Calculated properties

crystal & space group & method & result & experiment \\
\hline
Ca₄N₃ & Fd3̄m & DFT (r2SCAN) & atomic volume 18.4 Å^3/atom & - \\
Rb₂NiPdF₆ & Pmma & r²SCAN+U & density 5.09 g/cm³; E_compound − E_competing phases 5 meV per atom & - \\
LuAuSe2 & Pnma & r²SCAN+rVV10 & net magnetization 0.00 μB per atom & - \\
K₂HfF₆ & P3̄m1 & DFT (r2SCAN) & net magnetization 0.00 μB per atom & - \\
La₂Os₂Br & R3̄m & DFT (PBE) & atomic volume 27.6 Å^3/atom & - \\
Sr₂BiVO₆ & Cmc2₁ & DFT (r2SCAN) & compression modulus 59 GPa & - \\
CsFeZrF₇ & Cmcm & r²SCAN+U & atomic volume 15.5 Å^3/atom & - \\
NiRuF₆ & R3̄ & r²SCAN+U & ferromagnetic stabilization energy at fixed geometry -14.2 meV per magnetic atom; change in E_AFM − E_FM per 1% volume expansion 1.06 meV per magnetic atom; relative volume excess of the ferromagnetic state over the antiparallel spin state 0.92 %; FM/AFM ratio of local magnetic moment magnitudes 1.02; magnitude of the shift in the ferromagnetic stabilization energy relative to antiparallel order for a 1% larger cell volume 1.06 meV per magnetic atom; magnitude of the volume change needed to make the two magnetic orders degenerate 11.8 % & - \\
BaMg₂F₆ & Fd3̄m & DD-r²SCANH with spin-orbit coupling & theoretical band gap E_g 11.68 eV & - \\
Li3BAs2Se8 & I-4 & DFT (r2SCAN) & enthalpy of formation -0.37 eV/atom & - \\
RuS2 & I-4m2 & hybrid DFT (HSE06) & theoretical smallest direct gap 1.14 eV & RuS2 (Pa-3): smallest direct gap 1.85 eV \\
LiPtIn₂ & Fm3̄m & DFT (PBE) & atomic volume 18.1 Å^3/atom & - \\
AgCuIn₂Se₄ & I4̄ & r²SCAN+rVV10 & enthalpy of formation -0.51 eV/atom & - \\
MoP₃S₂ & R3̄m & r²SCAN+rVV10 & net magnetization 0.00 μB per atom & - \\
SrNiF6 & R-3m & r²SCAN+U & enthalpy of formation -2.65 eV/atom & - \\
BaLa₂Cl₈ & C2/m & DFT (r2SCAN) & atomic volume 27.3 Å^3/atom & - \\